Computed values

* an N dangling bond (backed by two Si) near the interface of Si3N4 on the polar faces of GaN, 2.7 Å into the amorphous Si3N4 from interface 1, the Ga face, (0001), of GaN against Si3N4, total charge +1, reaction: N-H + H on an anion → bare N + H2: DFT-HSE06 (remark: one path at one site in one model; the H2 is bound to the site; the path dips below its start; not checked against measurements) E_IS relative to isolated DB⁰ + H2(g) + h⁺ at the GaN VBM -3.06 eV